{"compound": "amorphous In-Ga-Zn oxide (In:Ga:Zn = 10:1:1)", "system": "O atom (bonded to 2 In, 1 Ga and 1 Zn; 3.61 Å from the defect) at interstitial H (charge -1; as H on metal; nearest metals Ga at 1.6 Å, In at 2.9 Å, In at 3.1 Å, Zn at 3.2 Å and In at 3.3 Å)", "method": "r²SCAN", "remark": "not checked against measurements; a learned potential made the glass; the structure isn't a minimum in HSE06; usually not the lowest form at this charge; without the cell's charged background, about 0.2 eV higher per unit of positive charge; with the core hole its sign may differ", "O 1s BE shift (initial state only) vs. mean O BE of the defect-free film [eV]": 0.08, "initial-state ΔBE(O 1s) vs. the same atom without the defect [eV]": -0.51}
{"compound": "amorphous gallium zinc oxide with an atomic Ga:Zn ratio of 1:1", "system": "O atom (bonded to 1 Ga and 3 Zn; 3.66 Å from the defect) at interstitial H (charge +1; as a hydroxyl; nearest metals Ga at 2.4 Å, Zn at 2.4 Å, Ga at 2.7 Å, Ga at 2.7 Å and Zn at 2.9 Å)", "method": "r²SCAN", "remark": "not checked against measurements; a learned potential made the glass; includes a lasting rearrangement of the glass; without the cell's charged background, about 0.2 eV higher per unit of positive charge; with the core hole its sign may differ", "O 1s BE shift (initial state only) vs. mean O BE of the defect-free film [eV]": 0.27, "initial-state ΔBE(O 1s) vs. the same atom without the defect [eV]": 0.03}